First-principles data

Crystal & Space group & System & Method & Result \\
\hline
MoC & P-6m2 & Co migration by the interstitial mechanism & RPBE on r2SCAN geometries & local magnetic moment on Co in the transition state 0.0 μB \\
Al2 Cu1 & I4/mcm, no. 140 & Co$_\text{Al}$ & RPBE on r2SCAN geometries & Co magnetic moment 0.96 μB \\
Al & Fm-3m & Co-O pair (Co on Al's site and interstitial O), 108-site supercell, 2.10 Å apart, sharing no host neighbours, O beside 3 Al & r2SCAN & Co magnetic moment 1.01 μB; O magnetic moment 0.01 μB \\
Si3 Ti5 & P6$_3$/mcm, no. 193 & Co diffusion via vacancies, on the Ti sublattice, in a pair with one Ti vacancy & optB86b-vdW on r2SCAN geometries & m_Co, lowest-energy state 0.0 μB \\
Zr & P6$_3$/mmc, no. 194 & Co diffusion via vacancies, on the Zr sublattice, in a pair with one Zr vacancy & r2SCAN & m_Co, lowest-energy state 1.70 μB; defect relaxation volume in the ground state -22.4 Å³; minimum Co-Zr distance in the ground state 2.81 Å \\
Si2 Ti1 & Fddd, no. 70 & cobalt on the titanium sublattice at the (001) stacking fault, 1/4[110] shift, indexed in the cell with c > a > b & r2SCAN & magnetic moment of the cobalt atom on the lattice site closest to the fault 0.32 μB; magnetic moment of Co far from the fault 0.47 μB \\
Al3 Sc1 & Pm-3m, no. 221 & Co diffusion via vacancies, on the Al sublattice, in a pair with one Al vacancy & optB86b-vdW on r2SCAN geometries & m_Co, lowest-energy state 0.0 μB \\
Ir & Fm-3m, no. 225 & Co$_\text{Ir}$ & PBEsol on r2SCAN geometries & Co magnetic moment 0.31 μB \\
S1 Zn1 & F-43m, no. 216 & substitutional Co on the Zn site at the (111) intrinsic stacking fault, q = 0 & r2SCAN & magnetic moment of the cobalt atom on the lattice site closest to the fault 2.47 μB; magnetic moment of Co far from the fault 2.46 μB \\
Al1 C1 Ti2 & P6$_3$/mmc, no. 194 & Co$_\text{Ti}$ & optB86b-vdW on r2SCAN geometries & Co magnetic moment 0.0 μB \\
Au & Fm-3m, no. 225 & substitutional Co on the Au site at the (111) intrinsic stacking fault & r2SCAN & magnetic moment of the cobalt atom on the lattice site closest to the fault 2.04 μB; magnetic moment of Co far from the fault 2.06 μB \\
NbN & P-6m2 & Co migration by the vacancy mechanism, on Nb's site, paired with a vacancy of Nb & RPBE on r2SCAN geometries & m_Co, lowest-energy state 0.0 μB \\
Mo1 P1 & P-6m2, no. 187 & Co diffusion via vacancies, on the P sublattice, in a pair with one P vacancy & RPBE on r2SCAN geometries & m_Co, lowest-energy state 1.05 μB \\
Ti2N & P42/mnm & Co migration by the vacancy mechanism, on Ti's site, paired with a vacancy of Ti & PBEsol on r2SCAN geometries & local magnetic moment on Co in the transition state 0.0 μB \\
C1 W2 & P-31m, no. 162 & Co diffusion via vacancies, on the W sublattice, in a pair with one W vacancy & RPBE on r2SCAN geometries & local magnetic moment on Co in the transition state 0.74 μB \\
Os & P6$_3$/mmc, no. 194 & Co diffusion via vacancies, on the Os sublattice, in a pair with one Os vacancy & RPBE on r2SCAN geometries & m_Co, lowest-energy state 0.0 μB \\